Calculated properties

Within LAK, hafnium tin carbide MAX phase (crystal structure from r2SCAN) is found to have a ballistic-limit conductance per cross-sectional area, current crossing the (0001) plane of 0.392 ×10¹⁵ S/m², a ballistic-limit conductance per cross-sectional area, current crossing the (10$\bar{1}$0) plane of 0.583 ×10¹⁵ S/m², a ballistic-limit conductance per cross-sectional area, current crossing the (11$\bar{2}$0) plane of 0.590 ×10¹⁵ S/m² and a ballistic-limit conductance per cross-sectional area, current crossing the (10$\bar{1}$1) plane of 0.586 ×10¹⁵ S/m². In$_3$MgSr (I$\bar{4}$m2) (crystal structure from r2SCAN) was studied in LAK, where its ballistic-limit conductance per cross-sectional area, current crossing the (001) plane equals 0.204 ×10¹⁵ S/m², its ballistic-limit conductance per cross-sectional area, current crossing the (100) plane equals 0.326 ×10¹⁵ S/m², its ballistic-limit conductance per cross-sectional area, current crossing the (110) plane equals 0.353 ×10¹⁵ S/m², its ballistic-limit conductance per cross-sectional area, current crossing the (101) plane equals 0.314 ×10¹⁵ S/m² and its ballistic-limit conductance per cross-sectional area, current crossing the (111) plane equals 0.343 ×10¹⁵ S/m². ReTi (Pm$\bar{3}$m) (crystal structure from r2SCAN) was studied in r²SCAN, where its ballistic-limit conductance per cross-sectional area, current crossing the (001) plane equals 1.22 ×10¹⁵ S/m², its ballistic-limit conductance per cross-sectional area, current crossing the (110) plane equals 1.18 ×10¹⁵ S/m² and its ballistic-limit conductance per cross-sectional area, current crossing the (111) plane equals 1.19 ×10¹⁵ S/m². B$_4$HfIr$_3$ (P6$_3$/m) (crystal structure from r2SCAN) was studied in LAK, where its ballistic-limit conductance per cross-sectional area, current crossing the (0001) plane equals 0.500 ×10¹⁵ S/m², its ballistic-limit conductance per cross-sectional area, current crossing the (10$\bar{1}$0) plane equals 0.284 ×10¹⁵ S/m², its ballistic-limit conductance per cross-sectional area, current crossing the (11$\bar{2}$0) plane equals 0.282 ×10¹⁵ S/m² and its ballistic-limit conductance per cross-sectional area, current crossing the (10$\bar{1}$1) plane equals 0.463 ×10¹⁵ S/m².